{"formula": "(11-20)-oriented SrNiO3 surface", "sg": "P6_3mc, #186", "case": "O-terminated, with SrNiO beneath, from the bulk band edges", "xc": "DFT-HSE06", "ionization potential [eV]": 7.34}
{"formula": "SrLa3MgAlO8", "sg": "Amm2", "case": "(100) surface, ending in half a plane of O over La2MgO2, from the bulk band edges", "xc": "DFT-r2SCAN", "ionization potential [eV]": 5.90}
{"formula": "(100)-oriented K2PO3F surface", "sg": "Pnma, #62", "case": "K-terminated, with F beneath, from the bulk band edges", "xc": "DFT-r2SCAN", "ionization potential [eV]": 4.80}
{"formula": "BaLaBi2S6", "sg": "P21/c", "case": "(010) surface, ending in 2 S over LaBi, from the bulk band edges", "xc": "r²SCAN+rVV10", "ionization potential [eV]": 4.99}
{"formula": "(11-3)-oriented double perovskite La2ZnIrO6 surface", "case": "O-terminated, with 3 O beneath, from the bulk band edges", "xc": "DFT-HSE06", "ionization potential [eV]": 5.21}
{"formula": "(013)-oriented CoMoTeO6 surface", "sg": "P2_12_12, #18", "case": "terminated by a half-occupied layer of O, with a half-occupied layer of Te, O (out of CoO2), a half-occupied layer of O, Mo, O, O, a half-occupied layer of O, CoO (out of CoO2), a half-occupied layer of Te, CoO2, a half-occupied layer of O and Mo beneath, from the bulk band edges", "xc": "r²SCAN+U+rVV10", "ionization potential [eV]": 6.49}
{"formula": "(001)-oriented HfTi2Pd4Sb4 surface", "sg": "I-42m, #121", "case": "terminated by a half-occupied layer of Pd, with Sb beneath, from the bulk band edges", "xc": "DFT-HSE06", "ionization potential [eV]": 4.55}
{"formula": "(001)-oriented triclinic ZnMoO4 surface", "case": "terminated by 3 O, with Zn beneath, from the bulk band edges", "xc": "DFT-HSE06", "ionization potential [eV]": 8.87}
{"formula": "(01-1)-oriented C18H10Cl8CuF4N2S2 surface", "sg": "P-1, #2", "case": "H-terminated, with Cl beneath, from the bulk band edges", "xc": "DFT-HSE06", "ionization potential [eV]": 6.75}
{"formula": "(001)-oriented C18H12CuKN2O2 surface", "sg": "P-1, #2", "case": "terminated by H (out of CH), with H, H (out of CH), C, C, C, C (out of CH), 2 H, C, C (out of CH) and CH beneath, from the bulk band edges", "xc": "r²SCAN+rVV10", "ionization potential [eV]": 3.86}
{"formula": "(001)-oriented ordered Mg0.25Cd0.25Zn0.5Te surface", "sg": "I-42m, #121", "case": "terminated by a half-occupied layer of Zn, with 2 Te beneath, from the bulk band edges", "xc": "r²SCAN+rVV10", "ionization potential [eV]": 5.47}
{"formula": "CaVO2", "sg": "R-3m", "case": "(21-34) surface, ending in CaVO2 over CaVO2, from the bulk band edges", "xc": "r²SCAN+U", "ionization potential [eV]": 2.50}